Relaxed structures from a DFT study of interstitial H near the interface of HfO2 on GaN(0001)

They can include metastable forms and reference structures, such as a clean host or a free molecule. Learned potentials proposed many of the starting structures, and made any amorphous part.

A periodic cell (Ga75H5Hf36N75O73, charge +1), relaxed in HSE06:
264
Lattice="11.4785 0 0 -0.4415 11.47 0 0.3635 -0.1144 23.3649" pbc="T T T"
N 6.704 0.432 0.083
N 8.941 2.612 0.109
N 5.763 3.415 0.078
N 2.556 4.003 0.114
N 4.88 6.412 0.119
N 1.816 7.045 0.124
N 10.234 7.877 0.099
N 0.964 10.276 0.143
N 0.557 1.606 0.207
N 10.957 4.729 0.163
N 6.949 8.632 0.171
N 7.989 5.651 0.286
N 4.034 9.455 0.268
N 9.298 10.936 0.317
N 3.635 1.026 0.385
Ga 4.355 4.589 0.724
Ga 0.533 8.441 0.715
Ga 8.8 9.084 0.706
Ga 8.47 0.864 0.804
Ga 10.72 2.926 0.848
Ga 7.535 3.802 0.793
Ga 1.24 5.281 0.791
Ga 9.816 6.112 0.836
Ga 5.834 10.104 0.799
Ga 5.373 1.662 0.857
Ga 2.216 2.252 0.921
Ga 3.517 7.6 0.867
Ga 2.667 10.725 0.917
Ga 6.612 6.858 0.978
Ga -0.381 11.411 0.994
N 4.423 4.598 2.72
N 0.49 8.414 2.711
N 8.85 9.149 2.706
N 5.783 9.986 2.747
N 8.441 0.775 2.757
N 5.356 1.563 2.792
N 2.245 2.285 2.849
N 10.658 3.019 2.807
N 7.555 3.83 2.76
N 1.338 5.342 2.757
N 9.757 6.116 2.784
N 3.56 7.654 2.788
N 2.692 10.704 2.834
N 6.643 6.873 2.861
N 11.072 11.432 2.89
Ga 6.68 0.285 3.416
Ga 3.593 1.028 3.442
Ga 8.88 2.55 3.42
Ga 5.777 3.356 3.398
Ga 2.674 4.088 3.412
Ga 11.069 4.82 3.419
Ga 8.004 5.6 3.439
Ga 4.86 6.356 3.432
Ga 1.776 7.126 3.397
Ga 10.197 7.909 3.382
Ga 7.102 8.688 3.408
Ga 4.033 9.436 3.424
Ga 9.28 10.924 3.417
Ga 0.481 1.763 3.479
Ga 0.932 10.155 3.46
N 5.787 3.324 5.349
N 10.196 7.9 5.35
N 6.68 0.247 5.357
N 3.587 1.01 5.377
N 0.481 1.773 5.412
N 8.88 2.539 5.377
N 2.689 4.082 5.367
N 11.075 4.832 5.378
N 7.994 5.606 5.383
N 4.889 6.37 5.372
N 1.797 7.128 5.358
N 7.109 8.666 5.358
N 4.029 9.418 5.366
N 0.93 10.172 5.398
N 9.304 10.937 5.366
Ga 11.512 -0.019 6.007
Ga 8.441 0.748 6.011
Ga 5.36 1.526 5.976
Ga 2.257 2.287 5.994
Ga 10.642 3.055 6.036
Ga 7.557 3.817 5.999
Ga 4.459 4.586 5.994
Ga 1.36 5.347 6.01
Ga 9.763 6.118 6.012
Ga 6.66 6.885 6.004
Ga 3.562 7.64 6.006
Ga 0.474 8.39 6.022
Ga 8.871 9.161 6.021
Ga 5.792 9.934 6.006
Ga 2.704 10.691 6.003
N 5.373 1.503 7.911
N 2.267 2.279 7.934
N 7.571 3.807 7.948
N 4.476 4.58 7.934
N 5.789 9.919 7.949
N 2.704 10.687 7.946
N 11.521 -0.008 7.954
N 8.451 0.731 7.963
N 10.656 3.055 8.005
N 1.367 5.342 7.974
N 9.762 6.111 7.972
N 6.661 6.883 7.962
N 3.564 7.634 7.962
N 0.472 8.39 7.976
N 8.876 9.162 7.975
Ga 3.608 1.011 8.539
Ga 5.794 3.282 8.536
Ga 2.715 4.058 8.546
Ga 6.676 0.224 8.584
Ga 0.519 1.759 8.595
Ga 8.879 2.512 8.579
Ga 11.081 4.854 8.634
Ga 7.988 5.603 8.578
Ga 4.893 6.363 8.593
Ga 1.805 7.128 8.607
Ga 10.181 7.89 8.64
Ga 7.111 8.668 8.632
Ga 4.03 9.417 8.593
Ga 0.927 10.191 8.562
Ga 9.338 10.934 8.633
N 6.688 0.203 10.526
N 3.637 1.015 10.464
N 5.805 3.255 10.461
N 2.753 4.042 10.481
N 7.969 5.59 10.527
N 4.018 9.419 10.546
N 0.927 10.201 10.495
N 0.557 1.768 10.567
N 8.884 2.487 10.55
N 11.095 4.858 10.643
N 4.87 6.357 10.558
N 1.788 7.119 10.588
N 10.178 7.886 10.596
N 7.104 8.676 10.584
N 9.37 10.936 10.593
Ga 7.54 3.788 11.044
Ga 8.434 0.669 11.147
Ga 2.361 2.273 11.122
Ga 10.665 3.031 11.069
Ga 4.516 4.53 11.114
Ga 1.456 5.282 11.127
Ga 6.659 6.892 11.14
Ga 0.458 8.452 11.111
Ga 2.698 10.724 11.074
Ga 11.569 -0.017 11.242
Ga 5.39 1.493 11.168
Ga 3.556 7.658 11.18
Ga 9.696 6.124 11.28
Ga 8.868 9.162 11.332
Ga 5.76 9.94 11.257
O 10.596 2.783 12.92
O 7.509 3.672 12.915
O 4.787 4.208 12.94
O 2.048 5.264 12.943
H 8.844 9.251 12.888
O 2.503 11.031 12.859
O 5.38 1.255 12.973
O 2.495 2.402 13.021
O 6.399 6.866 12.985
O 0.637 8.624 12.982
O 0.334 0.083 13.115
O 8.314 0.597 13.066
O 9.277 6.232 13.056
O 3.393 7.852 13.071
O 5.634 9.913 13.117
Hf 8.807 2.456 13.878
Hf 1.542 7.046 13.883
Hf 0.699 1.925 13.976
Hf 6.422 5.072 14.088
Hf 3.927 0.804 14.173
Hf 5.14 8.013 14.17
Hf 3.327 4.327 14.322
Hf 1.225 10.201 14.309
O 4.699 6.007 14.621
Hf 6.87 11.076 14.574
O 11.453 5.981 14.685
O 8.988 4.075 15.043
Hf 9.439 6.165 14.984
O 6.811 8.998 14.956
O 1.886 0.803 15.144
O 1.479 3.401 15.212
O 3.078 10.43 15.16
O 10.461 1.826 15.366
O 2.418 5.917 15.419
O 7.721 1.676 15.46
O 3.983 2.509 15.451
O 7.443 6.264 15.542
O 1.426 8.287 15.466
O 5.569 0.34 15.561
O 6.033 4.063 15.793
O 11.318 10.168 15.768
O 8.533 10.729 15.862
O 4.289 8.337 16.106
O 9.714 7.931 16.198
Hf 0.712 4.955 16.321
Hf 7.856 8.852 16.613
Hf 10.719 0.173 16.668
Hf 6.038 2.184 16.697
O 10.008 5.257 16.833
Hf 4.182 10.336 16.849
Hf 9.406 3.132 16.879
Hf 2.547 2.196 17.033
Hf 3.021 7.067 17.027
Hf 0.025 8.576 17.106
O 6.225 10.085 17.158
O 2.47 4.352 17.339
Hf 6.712 5.415 17.404
O 4.685 5.845 17.351
O 0.852 1.224 17.543
O 0.757 6.592 17.528
O 7.571 3.396 17.556
O 3.542 0.47 17.712
O 11.385 3.647 17.658
O 6.995 7.451 17.856
O 2.135 8.866 17.851
O 9.823 1.432 18.028
O 4.418 2.756 18.113
O 10.698 10.174 18.172
O 6.146 0.873 18.361
O 8.264 9.541 18.631
Hf 3.86 4.653 18.802
O 8.443 5.706 18.796
Hf 10.414 5.551 18.851
O 4.423 9.891 18.881
O 3.131 6.698 19.144
O 10.352 7.59 19.127
Hf 6.428 10.503 19.146
Hf 11.538 2.251 19.199
O 5.895 4.746 19.229
O 2.095 2.809 19.338
Hf 4.371 0.989 19.613
Hf 8.057 7.546 19.613
O 10.079 3.686 19.668
Hf 2.884 8.89 19.718
Hf 9.705 10.432 19.932
O 11.43 0.539 20.31
O 6.502 8.797 20.341
O 8.408 0.096 20.414
O 2.391 10.673 20.408
O 5.567 2.393 20.709
O 5.774 -0.049 20.762
O 1.355 5.128 20.842
O 1.381 7.872 20.831
O 3.926 4.66 20.949
O 9.07 8.721 21.007
Hf 6.185 4.269 21.129
O 10.073 5.868 21.073
O 6.983 6.345 21.135
O 4.056 7.992 21.233
O 11.211 9.829 21.229
O 2.951 1.456 21.298
O 11.678 2.825 21.31
O 7.955 3.311 21.268
Hf 10.864 7.792 21.305
Hf 2.141 3.327 21.427
Hf 2.685 6.418 21.411
Hf 7.145 1.253 21.474
Hf 1.452 -0.068 21.616
Hf 10.011 3.9 21.692
Hf 5.96 7.824 21.95
H 4.16 9.441 22.645
H 3.919 0.988 22.731
H 8.257 5.754 22.657
H 9.76 10.843 22.673

A periodic cell (Ga75H5Hf36N75O73, net moment 1 μB), relaxed in HSE06:
264
Lattice="11.4785 0 0 -0.4415 11.47 0 0.3635 -0.1144 23.3649" pbc="T T T"
N 6.727 0.438 0.09
N 8.99 2.649 0.058
N 5.817 3.374 0.094
N 1.862 7.07 0.144
N 10.249 7.912 0.1
N 0.999 10.279 0.106
N 0.581 1.61 0.191
N 2.638 3.949 0.193
N 4.923 6.401 0.158
N 7.005 8.651 0.213
N 4.185 9.369 0.227
N 11.081 4.818 0.297
N 8.039 5.655 0.274
N 9.34 10.956 0.324
N 3.693 0.98 0.395
Ga 4.424 4.573 0.737
Ga 0.58 8.445 0.701
Ga 8.811 9.116 0.732
Ga 8.493 0.878 0.764
Ga 10.764 2.914 0.795
Ga 7.568 3.809 0.787
Ga 5.854 10.093 0.849
Ga 2.811 10.607 0.771
Ga 5.409 1.641 0.898
Ga 2.275 2.204 0.918
Ga 1.456 5.321 0.858
Ga 9.823 6.188 0.857
Ga 3.569 7.632 0.889
Ga 6.644 6.884 0.959
Ga -0.328 11.407 0.995
N 8.49 0.794 2.74
N 4.479 4.591 2.744
N 0.53 8.414 2.713
N 8.898 9.161 2.73
N 5.399 1.56 2.826
N 10.703 3.042 2.763
N 7.603 3.837 2.757
N 1.407 5.345 2.809
N 9.801 6.126 2.79
N 3.602 7.643 2.827
N 5.847 9.998 2.807
N 2.744 10.681 2.768
N 2.286 2.268 2.859
N 6.692 6.877 2.863
N -0.36 11.439 2.889
Ga 6.736 0.295 3.432
Ga 3.627 0.991 3.42
Ga 8.931 2.562 3.406
Ga 5.824 3.354 3.408
Ga 2.734 4.067 3.424
Ga 11.122 4.83 3.417
Ga 8.041 5.609 3.441
Ga 4.91 6.355 3.436
Ga 1.825 7.14 3.42
Ga 10.245 7.926 3.393
Ga 7.148 8.688 3.421
Ga 4.078 9.438 3.409
Ga 0.997 10.161 3.431
Ga 9.323 10.939 3.412
Ga 0.52 1.774 3.465
N 6.723 0.26 5.375
N 3.62 1.006 5.372
N 0.509 1.784 5.406
N 8.921 2.55 5.371
N 5.827 3.33 5.362
N 2.727 4.081 5.382
N 11.11 4.84 5.379
N 8.032 5.613 5.389
N 4.928 6.374 5.386
N 1.83 7.138 5.381
N 10.231 7.908 5.361
N 7.148 8.668 5.377
N 4.064 9.426 5.369
N 0.967 10.18 5.386
N 9.339 10.948 5.367
Ga 11.549 -0.012 5.998
Ga 8.481 0.761 6.016
Ga 5.39 1.531 5.974
Ga 2.291 2.286 5.987
Ga 10.676 3.065 6.039
Ga 7.595 3.824 6.002
Ga 4.496 4.592 6.001
Ga 1.396 5.352 6.013
Ga 9.798 6.127 6.017
Ga 6.695 6.89 6.014
Ga 3.601 7.65 6.006
Ga 0.508 8.404 6.026
Ga 8.907 9.172 6.027
Ga 5.825 9.942 6.003
Ga 2.737 10.692 6.001
N 5.395 1.515 7.915
N 2.287 2.288 7.933
N 4.499 4.59 7.943
N 2.726 10.694 7.948
N 11.545 0.003 7.952
N 8.479 0.746 7.968
N 10.679 3.068 8.011
N 7.597 3.819 7.953
N 1.389 5.352 7.981
N 9.787 6.122 7.981
N 6.687 6.892 7.975
N 3.589 7.645 7.968
N 0.494 8.402 7.983
N 8.903 9.176 7.985
N 5.814 9.931 7.952
Ga 3.628 1.019 8.534
Ga 5.818 3.295 8.539
Ga 2.736 4.067 8.549
Ga 6.702 0.236 8.583
Ga 0.54 1.769 8.597
Ga 8.901 2.525 8.588
Ga 11.104 4.867 8.645
Ga 8.013 5.614 8.59
Ga 4.915 6.374 8.599
Ga 1.828 7.14 8.609
Ga 7.136 8.681 8.634
Ga 4.054 9.428 8.595
Ga 0.948 10.201 8.565
Ga 9.362 10.949 8.64
Ga 10.204 7.901 8.652
N 6.706 0.22 10.527
N 3.645 1.026 10.457
N 5.819 3.276 10.465
N 2.763 4.055 10.487
N 7.983 5.605 10.54
N 4.034 9.434 10.549
N 0.937 10.212 10.5
N 0.565 1.782 10.571
N 8.893 2.502 10.557
N 4.88 6.373 10.564
N 1.799 7.134 10.591
N 10.191 7.897 10.611
N 7.119 8.695 10.586
N 9.38 10.955 10.604
N 11.106 4.874 10.657
Ga 2.37 2.283 11.124
Ga 10.673 3.045 11.075
Ga 7.552 3.803 11.063
Ga 4.524 4.545 11.121
Ga 1.469 5.298 11.138
Ga 6.669 6.911 11.141
Ga 0.472 8.465 11.127
Ga 2.71 10.736 11.074
Ga 8.445 0.689 11.169
Ga 5.399 1.509 11.15
Ga 3.564 7.674 11.191
Ga 11.582 -0.005 11.252
Ga 9.703 6.138 11.31
Ga 8.881 9.178 11.34
Ga 5.775 9.959 11.259
O 5.365 1.292 12.949
O 10.582 2.801 12.923
O 7.512 3.7 12.935
O 4.778 4.24 12.949
H 8.852 9.269 12.895
O 2.492 11.044 12.854
O 2.494 2.394 13.015
O 2.049 5.293 12.957
O 6.4 6.909 12.981
O 0.631 8.637 13.004
O 0.33 0.091 13.123
O 8.299 0.629 13.092
O 9.263 6.245 13.086
O 3.378 7.89 13.073
O 5.643 9.942 13.118
Hf 8.807 2.482 13.922
Hf 1.524 7.056 13.909
Hf 0.681 1.949 13.979
Hf 3.911 0.851 14.142
Hf 6.411 5.114 14.081
Hf 5.133 8.06 14.163
Hf 1.227 10.225 14.328
Hf 3.33 4.363 14.354
O 4.68 6.065 14.603
Hf 6.871 11.1 14.611
O 11.427 6.019 14.716
Hf 9.41 6.185 15.025
O 6.802 9.022 14.975
O 1.866 0.826 15.148
O 8.989 4.095 15.081
O 3.083 10.48 15.15
O 1.451 3.448 15.162
O 10.452 1.83 15.359
O 3.956 2.543 15.435
O 5.566 0.417 15.523
O 7.747 1.723 15.529
O 2.397 5.927 15.459
O 1.462 8.302 15.495
O 7.411 6.291 15.556
O 5.986 4.105 15.764
O 11.316 10.166 15.791
O 8.53 10.735 15.85
O 4.292 8.422 16.092
O 9.664 7.947 16.236
Hf 0.68 4.959 16.347
Hf 10.686 0.181 16.657
Hf 5.97 2.24 16.711
Hf 7.82 8.881 16.656
Hf 4.202 10.437 16.836
Hf 9.332 3.132 16.943
O 9.951 5.259 16.886
Hf 2.509 2.186 17.012
Hf 2.987 7.207 16.981
O 6.231 10.191 17.134
Hf -0.013 8.613 17.161
O 4.571 5.853 17.29
O 2.382 4.282 17.352
Hf 6.595 5.462 17.41
O 0.815 1.183 17.534
O 0.654 6.607 17.546
O 7.487 3.462 17.584
O 11.372 3.584 17.599
O 3.531 0.51 17.66
O 6.902 7.495 17.873
O 1.987 8.918 17.892
O 9.796 1.408 18.044
O 4.402 2.861 18.081
O 10.602 10.2 18.198
O 6.032 0.905 18.336
O 8.161 9.596 18.673
Hf 3.684 4.767 18.822
O 4.387 9.803 18.807
Hf 10.354 5.628 18.857
O 8.379 5.776 18.886
O 3.154 6.862 19.042
Hf 11.57 2.247 19.165
O 5.789 4.883 19.226
O 10.264 7.624 19.181
Hf 6.32 10.572 19.171
O 2.227 2.446 19.294
O 9.971 3.639 19.54
Hf 4.207 1.205 19.598
Hf 7.887 7.614 19.683
Hf 2.843 8.941 19.726
Hf 9.601 10.522 19.949
O 1.798 4.945 20.062
O 2.308 10.757 20.333
O 8.28 0.173 20.422
O 11.312 0.658 20.412
O 6.379 8.895 20.417
O 5.622 0.051 20.724
O 5.457 2.512 20.688
O 1.241 7.803 20.778
O 3.998 4.732 21.047
O 8.981 8.801 21.017
Hf 6.092 4.439 21.104
O 10.23 5.783 21.119
O 7.855 3.33 21.205
O 6.901 6.459 21.188
O 3.928 7.929 21.219
O 11.16 9.884 21.188
O 0.227 3.088 21.269
Hf 2.558 6.405 21.32
Hf 10.767 7.879 21.3
O 2.923 1.496 21.433
Hf 2.221 3.423 21.423
Hf 6.975 1.315 21.482
Hf 9.815 3.823 21.521
Hf 1.437 -0.018 21.63
Hf 5.753 8.013 22.069
H 3.982 0.983 22.745
H 0.225 4.88 22.686
H 8.272 5.789 22.655
H 9.815 10.831 22.68

A periodic cell (Ga75H5Hf36N75O73, charge -1), relaxed in HSE06:
264
Lattice="11.4785 0 0 -0.4415 11.47 0 0.3635 -0.1144 23.3649" pbc="T T T"
N 6.708 0.435 0.101
N 8.953 2.61 0.109
N 5.764 3.38 0.114
N 2.554 3.974 0.141
N 10.232 7.893 0.103
N 0.993 10.256 0.119
N 0.551 1.587 0.203
N 10.971 4.722 0.176
N 4.904 6.408 0.175
N 1.862 7.05 0.165
N 6.986 8.651 0.213
N 8.004 5.645 0.284
N 4.161 9.361 0.253
N 9.319 10.935 0.343
N 3.663 0.979 0.416
Ga 4.365 4.592 0.721
Ga 0.545 8.418 0.701
Ga 8.81 9.081 0.717
Ga 8.476 0.855 0.792
Ga 10.736 2.919 0.841
Ga 7.536 3.798 0.786
Ga 1.258 5.292 0.79
Ga 9.836 6.125 0.816
Ga 2.789 10.598 0.791
Ga 5.386 1.636 0.898
Ga 2.227 2.2 0.912
Ga 3.547 7.609 0.914
Ga 5.84 10.089 0.856
Ga 6.633 6.879 0.956
Ga -0.347 11.386 0.995
N 4.438 4.585 2.735
N 0.508 8.401 2.718
N 8.876 9.146 2.734
N 8.464 0.772 2.764
N 5.376 1.549 2.831
N 10.674 3.01 2.811
N 7.572 3.825 2.766
N 1.354 5.329 2.768
N 9.775 6.111 2.785
N 3.577 7.633 2.847
N 5.824 9.987 2.816
N 2.722 10.673 2.784
N 2.26 2.264 2.851
N 6.668 6.868 2.866
N -0.379 11.419 2.896
Ga 6.71 0.282 3.441
Ga 3.603 0.987 3.417
Ga 8.897 2.545 3.416
Ga 5.791 3.348 3.401
Ga 2.69 4.071 3.404
Ga 11.082 4.814 3.41
Ga 8.021 5.599 3.432
Ga 4.889 6.344 3.433
Ga 1.793 7.114 3.403
Ga 10.218 7.904 3.382
Ga 7.129 8.676 3.42
Ga 4.056 9.427 3.415
Ga 0.974 10.143 3.435
Ga 9.303 10.919 3.416
Ga 0.498 1.752 3.474
N 6.701 0.249 5.385
N 3.599 0.999 5.372
N 0.492 1.768 5.415
N 8.896 2.536 5.384
N 5.803 3.321 5.361
N 2.701 4.074 5.37
N 11.088 4.826 5.382
N 8.011 5.601 5.388
N 4.91 6.363 5.386
N 1.809 7.12 5.373
N 10.212 7.895 5.361
N 7.129 8.658 5.381
N 4.045 9.416 5.377
N 0.948 10.167 5.392
N 9.321 10.935 5.376
Ga 11.53 -0.027 6.004
Ga 8.461 0.747 6.022
Ga 5.37 1.522 5.974
Ga 2.271 2.279 5.984
Ga 10.655 3.052 6.037
Ga 7.573 3.815 6
Ga 4.471 4.582 5.993
Ga 1.372 5.34 6.011
Ga 9.778 6.115 6.013
Ga 6.678 6.879 6.011
Ga 3.579 7.637 6
Ga 0.489 8.388 6.021
Ga 8.89 9.159 6.028
Ga 5.807 9.93 6.008
Ga 2.718 10.683 6.002
N 5.381 1.505 7.917
N 2.273 2.28 7.93
N 4.484 4.581 7.937
N 2.712 10.685 7.949
N 11.53 -0.008 7.959
N 8.464 0.733 7.976
N 10.664 3.055 8.013
N 7.584 3.808 7.953
N 1.375 5.341 7.98
N 9.773 6.111 7.98
N 6.675 6.883 7.975
N 3.575 7.636 7.964
N 0.481 8.391 7.981
N 8.89 9.166 7.989
N 5.8 9.922 7.957
Ga 3.612 1.011 8.533
Ga 5.805 3.287 8.534
Ga 2.724 4.057 8.546
Ga 6.689 0.226 8.591
Ga 0.527 1.759 8.599
Ga 8.887 2.513 8.593
Ga 11.089 4.855 8.643
Ga 8.001 5.603 8.589
Ga 4.902 6.365 8.593
Ga 1.815 7.13 8.607
Ga 10.192 7.889 8.65
Ga 7.123 8.672 8.638
Ga 4.041 9.419 8.597
Ga 0.935 10.191 8.567
Ga 9.348 10.939 8.65
N 6.696 0.212 10.536
N 3.632 1.021 10.453
N 5.814 3.271 10.457
N 2.759 4.045 10.481
N 7.978 5.594 10.54
N 0.928 10.205 10.5
N 0.559 1.772 10.572
N 8.885 2.489 10.564
N 4.876 6.367 10.556
N 1.794 7.126 10.586
N 10.184 7.886 10.607
N 7.111 8.689 10.589
N 4.027 9.428 10.551
N 9.371 10.947 10.615
N 11.098 4.862 10.654
Ga 5.386 1.506 11.142
Ga 2.362 2.277 11.131
Ga 10.667 3.033 11.081
Ga 7.545 3.792 11.067
Ga 4.521 4.54 11.116
Ga 1.463 5.288 11.131
Ga 6.665 6.903 11.138
Ga 0.466 8.456 11.125
Ga 2.701 10.73 11.077
Ga 8.433 0.677 11.192
Ga 3.561 7.665 11.189
Ga 11.576 -0.013 11.265
Ga 9.699 6.128 11.31
Ga 8.875 9.166 11.344
Ga 5.767 9.952 11.278
O 5.336 1.317 12.934
O 10.588 2.786 12.927
O 7.519 3.686 12.937
O 4.797 4.248 12.937
O 2.051 5.275 12.936
H 8.86 9.249 12.897
O 2.488 11.053 12.852
O 2.486 2.412 13.021
O 6.424 6.907 12.976
O 0.634 8.628 12.993
O 0.325 0.087 13.132
O 8.291 0.619 13.119
O 9.274 6.236 13.085
O 3.398 7.869 13.065
O 5.643 9.933 13.135
Hf 8.816 2.475 13.924
Hf 1.537 7.046 13.897
Hf 0.685 1.939 14.006
Hf 6.433 5.12 14.086
Hf 3.914 0.854 14.151
Hf 5.158 8.063 14.162
Hf 3.335 4.35 14.329
Hf 1.242 10.208 14.338
O 4.713 6.058 14.603
O 11.449 6.008 14.712
Hf 6.909 11.085 14.689
Hf 9.438 6.195 15.03
O 6.859 9.003 14.967
O 1.883 0.812 15.145
O 9.017 4.096 15.074
O 3.108 10.475 15.129
O 1.461 3.43 15.207
O 10.471 1.821 15.372
O 3.964 2.561 15.434
O 2.429 5.893 15.422
O 1.509 8.307 15.447
O 5.576 0.438 15.518
O 7.787 1.721 15.561
O 7.439 6.298 15.57
O 6.025 4.101 15.762
O -0.106 10.161 15.837
O 8.588 10.722 15.872
O 4.34 8.415 16.072
O 9.707 7.956 16.241
Hf 0.696 4.966 16.369
Hf 10.736 0.169 16.697
Hf 5.986 2.252 16.72
Hf 7.852 8.849 16.669
Hf 4.221 10.416 16.811
Hf 9.348 3.114 16.921
O 9.99 5.302 16.876
Hf 2.545 2.217 17.041
Hf 3.006 7.175 16.962
O 6.283 10.247 17.073
Hf 0.039 8.581 17.209
O 4.581 5.83 17.295
O 2.375 4.297 17.415
Hf 6.596 5.468 17.418
O 0.865 6.659 17.432
O 0.843 1.229 17.544
O 3.599 0.535 17.644
O 7.522 3.478 17.587
O 11.329 3.636 17.674
O 2.12 8.98 17.813
O 6.867 7.519 17.881
O 9.817 1.422 18.05
O 4.438 2.882 18.086
O 10.637 10.19 18.232
O 6.121 0.96 18.357
O 8.178 9.578 18.678
O 8.326 5.8 18.841
O 4.483 9.884 18.787
Hf 3.701 4.795 18.884
Hf 10.258 5.55 18.905
O 3.171 6.861 19.038
O 10.538 7.557 19.099
Hf 11.569 2.257 19.214
Hf 6.384 10.621 19.153
O 2.275 2.47 19.312
O 5.797 4.893 19.25
Hf 4.277 1.202 19.59
O 10.014 3.625 19.681
Hf 7.811 7.607 19.745
Hf 2.931 8.987 19.673
Hf 9.631 10.469 19.979
O 1.777 4.956 20.203
O 2.346 10.787 20.302
O 8.341 0.164 20.448
O 11.365 0.605 20.384
O 6.376 8.934 20.45
O 1.348 8.068 20.634
O 5.691 0.078 20.722
O 5.515 2.518 20.692
O 9.043 8.688 20.941
Hf 6.118 4.433 21.138
O 3.992 4.723 21.085
O 9.971 5.835 21.051
O 6.831 6.481 21.202
O 3.902 7.952 21.212
O 0.307 3.008 21.263
O 7.902 3.384 21.306
Hf 2.412 6.522 21.331
Hf 10.906 7.78 21.259
O 11.131 9.865 21.277
O 2.975 1.477 21.432
Hf 2.277 3.339 21.439
Hf 7.052 1.348 21.498
Hf 1.446 -0.076 21.617
Hf 9.969 3.892 21.696
H 0.608 6.338 21.889
Hf 5.702 8.031 22.09
H 8.266 5.762 22.658
H 9.805 10.82 22.701
H 3.971 0.968 22.763
